According to RPBE, the (100) surface of Nd2NiIrC4 (Pmm2) has an E<sub>ads</sub>(O) from RPBE of -2.09 eV.

At the VASP (PBEsol, Makov-Payne) level, threefold vacancy beside Ge in ZrO2 at Δμ(O) = −3.9 eV shows an optical depth of the first trapped electron of 2.75 eV, a U value of the defect of -0.477 eV and a binding energy (BE) of 0.510 eV.

At the HSE06+D3 level, Bi<sub>2</sub>IO<sub>4</sub>Y (P4/mmm) shows a calculated direct band gap of 3.00 eV, a ρ of 8.28 g/cm3 and a signed distance to the hull of all other phases (positive above) of -79 meV per atom.

According to r²SCAN, MgN<sub>3</sub>Zr<sub>2</sub> (Immm) has a ρ of 5.94 g/cm3, a signed distance to the hull of all other phases (positive above) of 14 meV per atom, a cohesive energy of 6.30 eV per atom and a density of states at the Fermi level of 0.20 per eV per atom.

According to PET-MAD, on structures that it relaxed and DFT didn't, a (11-21)-oriented Ag<sub>2</sub>In<sub>3</sub>La<sub>3</sub>Pd surface (P-62m) (remark: on the LaAg side of (11−21), with the saddle 0.36 eV below the gas) has an E<sub>a</sub>(N<sub>2</sub>(g) dissociative adsorption, MLIP//MLIP) of 0.00 eV.

According to r²SCAN, In<sub>2</sub>N<sub>5</sub>Zr<sub>4</sub> (P-3m1) has an E<sub>f</sub> of -1.45 eV per atom.

At the r²SCAN level, a H interstitial in Al<sub>2</sub>Th (P6/mmm) shows an interstitial hydrogen binding energy of 0.10 eV, an effective volume of one added hydrogen atom of -0.9 Å3 and a change in total magnetic moment of the cell on adding one H atom of 0.00 Bohr magnetons.

According to r²SCAN, Pd<sub>2</sub>Th (Cmcm) has an E<sub>f</sub> of -0.88 eV per atom.

According to r²SCAN, B<sub>5</sub>MgNb<sub>2</sub> (R-3m) has a calculated electronic band gap of 0.00 eV.

According to r²SCAN, C<sub>2</sub>NiNp<sub>2</sub> (I4/mmm) has a maximum atomic magnetic moment μ<sub>max</sub> of 2.68 Bohr magnetons, a magnetic polarization J of 0.91 T, a magnitude of the spin polarisation of the Fermi-level density of states of 80 % and an energy by which FM order is favored over the best competing order of 23 meV per magnetic atom.

Experiment gives AlAs (phase not stated) a smallest direct gap of 3.13 eV (4 K). Experiment gives AlAs (zincblende, F-43m) a density of 3.7 g/cm³ (298 K). According to HSE06+D3, wurtzite AlAs (P6<sub>3</sub>mc) has a calculated direct band gap of 2.62 eV, a ρ of 3.82 g/cm3 and a signed distance to the hull of all other phases (positive above) of 7 meV per atom.

According to band alignment in G0W0 (on r2SCAN's bands), a (0001)-oriented HfO<sub>8</sub>W<sub>2</sub> surface (P-3m1) (against: GaAs) has an IP (G0W0) of 10.53 eV, an electron affinity from one-shot GW of 4.50 eV, a G0W0 conduction band offset relative to GaAs of -0.34 eV, a hole barrier height Φ<sub>h</sub> from GaAs (G0W0) of 4.80 eV and a G0W0 barrier min(Φ<sub>e</sub>, Φ<sub>h</sub>) for injection from GaAs of -0.34 eV.

According to r²SCAN, AlN: AlN with 1 B, 1 Sc and 1 H added, and 2 Al removed, in charge state −1, structure 7a395b has an energy relative to the initial configuration of -1.95 eV.

At the PET-MAD, by classical dynamics level, YCoO3 (P21/m) (element: O, temperature: 1200, vacancies: 2) (remark: perhaps an upper limit) shows a log₁₀ D*(O) (value or upper bound, 1200 K, 2% O vacancies, uMLIP MD) of -7.09 cm²/s.

According to r²SCAN, MoTe2: monolayer MoTe2 with 3 Mo added, structure 42ba8f has an energy relative to the initial configuration of -0.38 eV.

At the HSE06 with PBE spin-orbit shift and PBE potential alignment level, the Al<sub>4</sub>AsSb<sub>3</sub>/GaIn<sub>3</sub>As<sub>4</sub> heterostructure with a cation-first interface and +0.8% strain in GaIn<sub>3</sub>As<sub>4</sub> (remark: positive if it keeps its carrier in the second material) shows a VBM offset of -0.0839 eV and an offset between the conduction band minima of 0.945 eV.

At the DFT code (r2SCAN) level, cubic GaN, doped with 10^16.5 cm⁻³ Mg, grown at 900 °C with anion share 0.8 and 10^−1 bar of hydrogen, annealed at 800 °C (remark: hydrogen from H2 or its compound with the anion, whichever gives it the lower chemical potential) shows an E<sub>F</sub>(300 K) of 0.211 eV and an acceptor level measured from the valence-band edge of 0.127 eV.

At the r²SCAN level, a (1 1 2)-oriented F<sub>4</sub>LiSc surface (I4<sub>1</sub>/a) shows a γ<sub>surf</sub> of 0.54 J/m2.

At the DFT code (LDA) level, F on strained Ge(111) (ε = −2%) shows an E<sub>graft</sub> of -0.0983 eV per site, an ionisation energy of 7.03 eV and an electron affinity energy of 7.03 eV.

According to GGA-PBEsol, TlPbErO3 (Pnma) has a ρ of 9.92 g/cm3.

According to VASP (PBEsol, Makov-Payne), four-coordinate vacancy next to Y in HfO<sub>2</sub> (Δμ(O) = −4.1 eV) has a structural relaxation energy associated with the first electron of 1.04 eV and an optical depth of the first trapped electron of 2.70 eV.

According to r²SCAN, Na4WO5 (C2/c) has an E<sub>f</sub> of -2.16 eV per atom.

At the GGA-PBE level, a (1 0 0)-oriented LuN surface (Fm-3m) shows an E<sub>vac</sub> − E<sub>F</sub> of 3.15 eV.

At the GGA-PBE level, Pt3Al (Pm-3m) shows a magnetization M of 0.00 μ_B/atom.

At the DFT code (PBEsol) level, In2O3: In2O3 with 1 N and 2 H added, in charge state −1, structure 80c711 shows an energy relative to the initial configuration of -2.60 eV.

According to r²SCAN, bulk Si with 1 B, 1 O and 1 H added and 2 Si removed (configuration 016681) has an energy relative to the initial configuration of -0.41 eV.

At the r²SCAN level, ordered W<sub>0.5</sub>Mo<sub>0.5</sub>B<sub>3</sub> (R3m) shows an E<sub>f</sub> of -0.33 eV per atom.

According to GGA-PBE, a (1 0 3)-oriented RhTi<sub>2</sub> surface (I4/mmm) has a γ<sub>surf</sub> of 2.03 J/m2.

According to r2SCAN+rVV10, Tl2SnCl6 (Fm-3m) has an effective mass of electrons of 0.45 m_0.

At the r²SCAN level, TlHfTe2 (P3m1) shows a magnetization M of 0.00 μ_B/atom.

According to HSE, Be<sub>3</sub>I<sub>2</sub>Te<sub>2</sub> (P-4m2) has a calculated direct band gap of 2.94 eV.

According to HSE (33% exact exchange) with PBEsol spin-orbit shift, CdTe containing 10^17.6 As atoms/cm³, grown at 500 °C and anion richness 0.1 (0 = anion-poor, 1 = anion-rich) has an acceptor level measured from the valence-band edge of 0.0821 eV.